Simulation summary

Q: What does MS-PBEl give for a Pb dopant on a Zr site (PbZr) in Al$_{4}$C$_{5}$Zr$_{2}$ in R$\bar{3}$m (1 of 6 replaced) (remark: doubtful: it includes the strain energy of another functional's geometry)?
A: The substitution energy is 7.1 eV.

Q: What does r²SCAN+D3(BJ)-ATM give for a Zn dopant on a Ga site (ZnGa) (site 1 of 4) in AgGa$_{10}$La$_{2}$ in C2/m (1 of 40 replaced) (remark: doubtful: it includes the strain energy of another functional's geometry)?
A: The substitution energy is -0.1 eV.